First-principles data

monoclinic C16H10HgN4S4 (C2), -2.4% biaxial strain in the (001) plane, other dimensions held
functional: HSE06+D3
mean nearest-neighbor separation: 1.257 angstrom
min. S–1NN distance: 1.631 angstrom
d_max from S to its first coordination shell: 1.720 angstrom

rhombohedral BeMg3S2Te2 (R3m)
functional: PBEsol
crystallographic density Dx: 3.340 g/cc
mean nearest-neighbor separation: 2.401 angstrom
cell length a: 4.117 angstrom
lattice parameter c: 40.78 angstrom
avg. NN distance at the Mg site (4 neighbors): 2.581 angstrom

cubic CoCu4In (F-43m), -0.8% biaxial strain in the (001) plane
functional: mBEEF
remark: doubtful: the cells may be in different spin or electronic states, so their differences needn't come from the stated change
density of states N(E) averaged over approximately EF ± 0.2 eV: 1.012 states/eV per atom
spin polarisation of the electronic states near the Fermi level: -63.94 %
largest local spin magnetic moment μ_spin: 1.822 μ_B

monoclinic Na2ScTiSe4 (P2/m)
functional: optPBE-vdW
volume: 22.6 Å^3/atom

beta-tellurium(VI) oxide, -2.4% uniaxial strain along [0001]
functional: SG4
directionally averaged hole effective mass (harmonic mean): 2.459 m₀
E_strained − E_unstrained: 3.921 meV per atom
uniaxial stress (+ tensile, − compressive): -4.334 GPa

trigonal TaNb2SiC4 (P3m1), P3m1 order with 10% unlike pairs
functional: PBEsol
volume: 13.0 Å^3/atom

Sb3GaN4 (P3m1), on the lattice of In3GaN4
functional: r2SCAN
mean nearest-neighbor separation: 2.077 angstrom
avg. NN distance at the Sb site (4 neighbors): 2.224 angstrom

orthorhombic Mg2MnSe3 (Imm2), spins parallel
functional: PBEsol
volume: 25.5 Å^3/atom

orthorhombic LaPd3Ge (Imma)
functional: PBEsol
lowest Γ-point phonon frequency excluding acoustic modes (imaginary reported as negative): 46.48 1/cm

tetragonal Co2Al3 (I4/mmm), at 4.5 GPa
functional: HSE06
magnetization M: 0.24 Bohr magnetons per atom

monoclinic ReOF4 (rhenium oxide tetrafluoride) (C2/c)
functional: BEEF-vdW
largest local spin magnetic moment μ_spin: 0.808 μ_B

Mo3Te4 (R-3)
functional: r2SCAN
ΔHf: -0.30 eV/atom